Calculated properties

compound; system; theory; remark; result
a 3-atom Ir cluster on α-cristobalite SiO2(101) with 4.9 single silanols per nm²; lowest form found, unreacted with the surface; DFT (PBEsol); "the same calculation in r2SCAN+rVV10 missed its lab check; may include a change of the surface itself; rests on an intact structure that is metastable against reacting with the surface"; "−E_form per atom of the adsorbed cluster, relative to isolated adatoms (positive = stable) 1.98 eV; E_detach (one atom to an isolated adatom) 3.38 eV"
a free-standing (111) film of 8 cation layers cut from monoclinic (P21/c) HfO2; with 4 H2O taken up on each face per 49 Å² cell; one-shot HSE06 on r2SCAN+rVV10 orbitals and geometries; the same calculation in r2SCAN+rVV10 missed its lab check; "E_surf (mean of both faces, relative to the crystal and free H2O at 0 K) -0.07 J m⁻²; total-energy change on adsorption per H2O added to the pristine slab (negative if stabilizing) -1.074 eV"
InGaZnO4 in the amorphous phase; "Ga atom (bonded to 4 O; 3.71 Å from the defect) at an O vacancy holding two H (charge +2; as one H on metal and a hydroxyl; the missing O was bonded to 3 In and 1 Ga; nearest metals In at 2.1 Å, In at 2.2 Å, Ga at 2.3 Å, In at 2.4 Å and Ga at 3.4 Å)"; r2SCAN meta-GGA; "not checked against measurements; a learned potential made the glass; without the cell's charged background, about 0.2 eV higher per unit of positive charge; with the core hole its sign may differ"; "initial-state Ga 1s core-level shift (CLS) from the mean Ga binding energy in the defect-free film -0.16 eV; Ga 1s binding energy shift in the initial-state approximation, relative to the same atom without the defect -0.10 eV"
bare Ru(0001); band of the antisymmetric C-H stretch of CH3 bonded to C (2 modes per cell) at the reacting site before the step Et* + H* → C2H6 (earlier: C2H6 dissociates at a bond to H), 1.0 nm² cell; DFT (PBEsol); not checked against measurements; IR intensity per cell with the field normal to the surface 2.3 km/mol